Calculated properties

compound, space group, case, functional, remark, substitution energy [eV]
ordered LiZnAs₀.₂₅P₀.₇₅, P-43m, "Sn_{As} defect, 1/4 substitution", r²SCAN+rVV10, doubtful, 2.38
Sn₃S₅Se, P3m1, "Cl_{S} defect (site 5 of 5), 1/20 substitution", r²SCAN+rVV10, doubtful: it includes the strain energy of another functional's geometry, -0.13
Li₄SrSe₂Br₂, P4/mmm, "Te_{Se} defect, 1/8 substitution", DFT-LDA, doubtful: it includes the strain energy of another functional's geometry, 1.05
ordered MoSe₀.₅Te₁.₅, P3m1, "Sb_{Se} defect, 1/4 substitution", DFT-LDA, doubtful: it includes the strain energy of another functional's geometry, 1.46
Ga₂AlAs₃, P3m1, "Ge_{As} defect (next to 3 Al and 1 Ga), 1/12 substitution", MACE-MPA-0 (machine-learned potential), -, 1.28
InGaN2, P3m1, "S substituting for N (next to 1 Ga and 3 In), under +1% of biaxial strain in the (0001) plane (on the ordered crystal's own axes), 1 in 18", DFT (PBEsol), -, 0.97
KHg₂, Imma, "Sr_{K} defect, 1/8 substitution", DFT (PBEsol), -, -0.69
cubic Laves phase HfZn₂, -, "Zr_{Hf} defect, 1/8 substitution", DFT (PBEsol), -, -0.22